We ran GGA-PBEsol on the band of the Si-O stretch of OH bonded to Si (the higher in wavenumber of 2 such; one mode per cell) at the reacting site after the step O-H* + HfCp(NMe2)3 → O-Hf(C5H5)(NMe2)2* + HNMe2 on α-cristobalite SiO2(101) surface with 4.9 single silanol groups per nm² (1.6 nm² cell) (remark: not checked against measurements; the product may have lower forms; rough, from few k-points) and found that its IR intensity per cell summed over both in-plane directions is 150 km/mol. When the band of the bend of CH bonded to two C and Si (mixed with the bend of CH bonded to two C; C-C stretch of CH bonded to two C; the 3rd highest in wavenumber of 3 such; one mode per cell) at the reacting site after the step Si-H* + CoCp2 → Si-C5H5* + CoH(C5H5) on Si(100)-(2×1) with the dangling bond of each dimer atom saturated by H (1.2 nm² cell) is calculated with r2SCAN+rVV10 (remark: not checked against measurements; the product may have lower forms), the IR intensity per cell with the field normal to the surface is 6.9 km/mol. When the band of the C-C stretch of CH bonded to two C (mixed with the bend of CH bonded to two C and Ru; C-C stretch of CH bonded to two C and Ru; one mode per cell) at the reacting site before the step C5H5* + H* → CpH (earlier: CpH dissociates at a bond to H) on adsorbate-free Ru(0001) (1.0 nm² cell) is calculated with r2SCAN+rVV10 (remark: not checked against measurements), the IR intensity per cell with the field normal to the surface is 0.0 km/mol. When the band of the antisymmetric Si-N stretch of NH bonded to two Si (one mode per cell) at the reacting site before the step Ru(chd)(CO)3 → Ru(chd)(CO)2* + CO (chd = 1,3-cyclohexadiene) on β-Si3N4(0001) surface terminated with 6.0 NH2 and 6.0 NH per nm² (1.5 nm² cell) is calculated with GGA-PBEsol (remark: not checked against measurements; less sure, as it couples to atoms that were held), the IR intensity per cell with the field normal to the surface is 2.9 km/mol. When the band of the W-O stretch of O bonded to Ga and W (mixed with the Ga-O stretch of O bonded to Ga and W; one mode per cell) at the reacting site before the step O-H* + O-WF5* → (O)2WF4* + HF (earlier: WF6 binds at O-H and loses F as HF) on amorphous InGaZnO4 with 6.9 OH per nm² (1.2 nm² cell) is calculated with rev-vdW-DF2 (remark: not checked against measurements; one small patch, and a learned potential made the glass), the IR intensity per cell with the field normal to the surface is 27 km/mol. When the band of the Hf-Cl stretch of Cl bonded to Hf (one mode per cell) at the reacting site before the step O-H* + (O)2HfCl2* → (O)3HfCl* + HCl (earlier: HfCl4 binds at O-H and loses Cl as HCl, then the grafted group loses Cl as HCl to another O-H) on hydroxyl-terminated α-Al2O3(0001) (15.3 μ-OH/nm²) (1.4 nm² cell) is calculated with r2SCAN+rVV10 (remark: not checked against measurements; less sure, as it couples to atoms that were held), the IR intensity per cell with the field normal to the surface is 15 km/mol. We ran GGA-PBEsol on the band of the antisymmetric C-H stretch of CH3 bonded to N (the 3rd highest in wavenumber of 3 such; 2 modes per cell) at the reacting site after the step Ti(NMe2)4 → Ti(NMe2)3* + NMe2* on adsorbate-free Ir(111) (1.0 nm² cell) (remark: not checked against measurements; the product may have lower forms) and found that its IR intensity per cell with the field normal to the surface is 0.0 km/mol.